| Compound | Symmetry | System | Method | Remark | Result |
|---|---|---|---|---|---|
| Ca1 Li4 Sc3 | Cmmm | - | DFT (PBEsol) | - | density of states within about 0.4 eV of the Fermi energy 1.294 states/eV per atom; GH 16.98 GPa; E_VRH 42.96 GPa; Γ-point frequency of the computational cell's topmost phonon branch 346.2 1/cm; energy relative to the composition-weighted average of Ca5Sc3 and Li5Sc3 in their Cmmm forms -20.50 meV/atom; Hill-averaged Poisson ratio 0.265 |
| As1 Pt5 Tl1 | P4/mmm | neutral Pt vacancy defect (12-fold site), 28-atom simulation cell | DFT (PBEsol) | - | density of states within about 0.4 eV of the Fermi energy 0.277 states/eV per atom |
| B6 C1 | R-3m | - | DFT-LDA | - | density of states within about 0.4 eV of the Fermi energy 0.164 states/eV per atom |
| B2 Mg1 Ru2 | P4/mbm | Cu-for-Ru substitution, 1 out of 12 | r2SCAN meta-GGA | - | density of states within about 0.4 eV of the Fermi energy 0.305 states/eV per atom |
| Ir3Co | C2/m | - | DFT (PBEsol) | - | density of states within about 0.4 eV of the Fermi energy 1.067 states/eV per atom; DOS spin polarization near EF -11.86 %; largest on-site spin moment 1.505 μ_B |
| Au3 Cu1 In2 | P4mm | Al-for-In substitution (next to 6 Au and 4 Cu), 1 out of 8 | r²SCAN+SOC | - | density of states within about 0.4 eV of the Fermi energy 0.322 states/eV per atom |
| Cr3 Hf2 Mn1 | R-3m | Ta-for-Hf substitution, 1 out of 8 | WC | - | density of states within about 0.4 eV of the Fermi energy 0.891 states/eV per atom |
| Al4 Co3 Cu1 | P4/mmm | neutral antisite Cu on the Al sublattice (8-fold site), 32-atom simulation cell | DFT (PBEsol) | - | density of states within about 0.4 eV of the Fermi energy 0.449 states/eV per atom |
| Al8 Hf3 Sc1 | Cm | Tl-for-Al substitution (site 2 of 4), 1 out of 24 | r²SCAN+SOC | - | density of states within about 0.4 eV of the Fermi energy 0.336 states/eV per atom |
| Co2 Fe1 Ni4 Pt1 | P4/mmm | Pd-for-Pt substitution, 1 out of 4 | r2SCAN meta-GGA | - | density of states within about 0.4 eV of the Fermi energy 0.740 states/eV per atom; DOS spin polarization near EF -64.06 %; net spin magnetization integrated over the cell 41.28 μ_B; largest on-site spin moment 3.144 μ_B |
| Ba2IrPt3Ge4 | P-4m2 | neutral Pt interstitial, 30-atom cell | DFT (PBEsol) | - | density of states within about 0.4 eV of the Fermi energy 0.489 states/eV per atom |
| Al4 Au3 Ca2 Mg1 | C222 | Sn-for-Al substitution (site 3 of 3), 1 out of 12 | HISS | - | density of states within about 0.4 eV of the Fermi energy 0.410 states/eV per atom |
| SrMgCu10 | Pmmm | Ag substituting for Cu (site 4 of 5), 1 in 40 | HSE06 hybrid DFT | - | density of states within about 0.4 eV of the Fermi energy 0.280 states/eV per atom |
| L12 VPd3 | - | Sn-for-Pd substitution, 1 out of 24 | r2SCAN meta-GGA | not the ground state; doubtful | density of states within about 0.4 eV of the Fermi energy 0.715 states/eV per atom; DOS spin polarization near EF 65.80 %; net spin magnetization integrated over the cell 14.52 μ_B |
| Al2 Nb1 Ti1 | I-4m2 | Ga-for-Al substitution (site 1 of 2), 1 out of 18 | DFT (PBEsol) | - | density of states within about 0.4 eV of the Fermi energy 0.652 states/eV per atom |
| Ag5Cu3 | P4/mmm | Li substituting for Ag (site 2 of 3), 1 in 20 | HSE06 hybrid DFT | - | density of states within about 0.4 eV of the Fermi energy 0.246 states/eV per atom |